Computed values

Within r²SCAN+rVV10, an adsorbed Co monomer on C-modified Cu(111) (¼ ML C) (remark: functionals disagree on its spin; the added element's arrangement is assumed) is found to have a distance to the closest C atom at the transition state for the easiest surface hop of 1.75 angstrom, a vertical distance above the clean surface's outermost atom at the saddle of the minimum-barrier hop of 0.85 angstrom, a net atomic charge from Bader analysis at the saddle of the easiest hop of 0.53 e and an absolute value of the Hirshfeld-projected spin moment on the adatom, easiest-hop TS of 1.92 Bohr magnetons.